{"compound": "Fe3Ni2N", "space_group": "P4_132", "method": "DFT-r2SCAN", "mean atoms-in-molecules (AIM) basin volume for Fe [Å^3]": 9.8, "mean atoms-in-molecules (AIM) basin volume for Ni [Å^3]": 11.7, "mean atoms-in-molecules (AIM) basin volume for N [Å^3]": 8.6}
{"compound": "Eu2O2S", "space_group": "P-3m1", "method": "DFT-r2SCAN", "heat of formation [eV/atom]": -2.84}